{"formula": "monoclinic BaNbF7", "sg": "#11", "case": "(10-1) surface plane, outermost layer F, subsurface 2 F, F, Nb, Ba and 2 F, from the bulk band edges", "xc": "HSE06", "E_vac − E_CBM [eV]": 3.9}
{"formula": "tetragonal CsBa2Cr2F11", "sg": "#139", "case": "(001) surface plane, outermost layer half a plane of CsF, subsurface Cr, from the bulk band edges", "xc": "HSE06", "E_vac − E_CBM [eV]": 1.3}
{"formula": "orthorhombic KNOF2", "sg": "#62", "case": "(210) surface plane, outermost layer F, subsurface N, from the bulk band edges", "xc": "HSE06", "E_vac − E_CBM [eV]": 3.2}
{"formula": "epsilon-Bi2O3", "case": "(110) surface plane, outermost layer BiO, subsurface BiO and 2 O, from the bulk band edges", "xc": "r2SCAN", "E_vac − E_CBM [eV]": 2.6}